First-principles data

Calculations on the etch step (*Si)2SiF2 + Br(g) → (*Si)SiBrF2 + *Si• (Br• breaking the Si-Si back bond; once the site has reacted with 1 F2) on Si(111) whose top-layer Si atoms each carry one F (in-plane supercell area: 1.15 nm2) with r2SCAN+rVV10 (remark: an adsorbed atom starts beneath the surface; the path was followed in a higher electronic state) yield a length of the new Si-Br bond in the product of 2.18 Å.